First-principles data

Ga$_{2}$Cu$_{2}$Se$_{3}$S (space group C2, no. 5) | r²SCAN | lattice thermal conductivity in its best direction at 300 K by the Boltzmann equation in r2SCAN 7.50 W/(m K)
Au$_{2}$SiO$_{3}$ (space group Cmcm, no. 63) | HSE | theoretical least direct gap 2.25 eV | theoretical band gap with spin-orbit coupling 1.72 eV
pyrochlore V$_{2}$Er$_{2}$O$_{7}$(331) surface | r²SCAN | surface energy 1.12 J/m2
WTa$_{4}$ (space group I4/m, no. 87) | r2SCAN+rVV10, from the optical spectrum | plasma energy of the free electrons 6.67 eV
PdFe$_{2}$MgO$_{6}$ (space group R3, no. 146) | HSE | theoretical least direct gap 2.56 eV | density 5.51 g/cm³ | energy above competing phases 71 meV/atom
CuZr$_{4}$As (space group I422, no. 97) | r²SCAN | shear modulus 52 GPa | Young's modulus 137 GPa
Ga$_{3}$Pt$_{4}$La$_{2}$ (space group Cmce, no. 64) | r2SCAN with the coupling to phonons | Sommerfeld coefficient γ in r2SCAN 24.10 mJ/(mol K²)
Nb$_{3}$C(021) surface (space group Pmmn, no. 59) | r²SCAN | surface energy 2.54 J/m2
HfZnTe (space group P4/nmm, no. 129) | r²SCAN (remark: the magnetic order is undecided) | largest atomic moment 0.21 μB | magnetisation 0.08 T | size of the spin polarisation at Fermi level 21 % | lead of parallel spins over the best other order 0.9 meV per magnetic atom
orthorhombic Sr$_{2}$Si(001) surface | r²SCAN | ionization potential 2.47 eV
Ga$_{5}$Sb$_{3}$S$_{3}$ (space group Pmm2, no. 25) | r2SCAN+rVV10 | magnetic moment 0.00 μB/atom
ScVO$_{8}$Se$_{2}$ (space group P2$_{1}$/c, no. 14) | phonons at Γ and the response to a field (r2SCAN) | static permittivity, as AMSET was given it 8.8 | polar phonon's effective energy 61 meV
orthorhombic GeS(001) surface | r2SCAN+rVV10 | surface energy 0.36 J/m2
CdZnSeS (space group I212121) | HSE | lattice thermal conductivity in its best direction at 300 K by the Boltzmann equation in HSE06 8.44 W/(m K) | rise in the lattice thermal conductivity in HSE06 at 300 K with one isotope of each element 2.1 %
NiScGe(101) surface (space group Pnma, no. 62), spin-paired calculation | r²SCAN | work function 3.47 eV
Sc$_{4}$Se$_{3}$S (space group Cmmm, no. 65) | phonons alone in r2SCAN, at 300 K | mean free path of electrons at 300 K in r2SCAN 3.2 nm